- CdPtRh2O6 (Cmmm), neutral Pt-on-Rh antisite, 30-atom cell, from the pure elements: OFR2 (remark: doubtful: it includes the strain energy of another functional's geometry) formation energy 0.6 eV
- orthorhombic ordered LaAs₀.₈Sb₀.₂ (No. 71), neutral vacant Sb site (VSb), relative to the pure elements, supercell of 50 atoms: SevenNet-0 (machine-learned potential) formation energy 2.1 eV
- cubic Ni₃AuO (No. 221), neutral Ni on the Au site (NiAu), relative to the pure elements, supercell of 35 atoms: DFT-PBEsol formation energy 1.0 eV
- V4Mo5 (C2/m), neutral Mo vacancy (site 2 of 3), 36-atom cell, V-rich: r2SCAN+rVV10 formation energy 3.8 eV
- orthorhombic CsCuS (No. 63), neutral vacant Cu site (VCu), relative to the pure elements, supercell of 36 atoms: DFT-PBEsol formation energy 1.1 eV
- orthorhombic Ta₆W₅Ru (No. 71), neutral Ru on the W site (RuW) (site 3 of 3), relative to the pure elements, supercell of 24 atoms: r2SCAN+SOC (remark: doubtful: it includes the strain energy of another functional's geometry) formation energy -1.0 eV
- Ti3VC2N2 (Cm), neutral B interstitial, 32-atom cell, from the pure elements: TM (remark: doubtful: it includes the strain energy of another functional's geometry) formation energy 2.0 eV
- rhombohedral ordered ScTe₀.₅S₀.₅ (No. 160), neutral S on the Te site (STe), relative to the pure elements, supercell of 28 atoms: LAK (remark: doubtful: it includes the strain energy of another functional's geometry) formation energy -1.5 eV
- orthorhombic InMnTiS₃ (No. 63), neutral Mn on the Ti site (MnTi), relative to the pure elements, supercell of 36 atoms: PET-OMat-S (machine-learned potential) (remark: not the ground state) formation energy 2.4 eV
- orthorhombic Ti₂TaMoS₈ (No. 44), neutral Ta on the Ti site (TaTi), relative to the pure elements, supercell of 24 atoms: TM (remark: doubtful: it includes the strain energy of another functional's geometry) formation energy 0.5 eV
- orthorhombic ordered Mg₀.₃₇₅Cd₀.₅Zn₀.₁₂₅O (No. 25), neutral vacant O site (VO) (next to 1 Cd and 5 Mg), relative to the pure elements, supercell of 32 atoms: MACE-MPA-0+D3(BJ) (machine-learned potential) formation energy 5.4 eV
- tetragonal Sc₃Ru₂Au (No. 123), neutral vacant Sc site (VSc) (13-fold site), relative to the pure elements, supercell of 24 atoms: MS-PBEl (remark: doubtful: it includes the strain energy of another functional's geometry) formation energy 3.9 eV
- Co2PdAl3 (P4/mmm), neutral Co vacancy, 24-atom cell, from the pure elements: DFT-PBEsol formation energy 1.5 eV
- monoclinic Sr₃Zn₁₁ (No. 12), neutral O at an interstitial site (Oᵢ), Sr-rich limit, 28-atom supercell: SevenNet-0 (machine-learned potential) formation energy -3.4 eV
- hexagonal TiMo₂GaC₂ (No. 194), neutral Ga on the Ti site (GaTi), relative to the pure elements, supercell of 48 atoms: r2SCAN+SOC formation energy 5.4 eV
- hexagonal Zr₃MnAl₃Si₂ (No. 189), neutral vacant Zr site (VZr), relative to the pure elements, supercell of 27 atoms: PET-OMat-S (machine-learned potential) formation energy 3.1 eV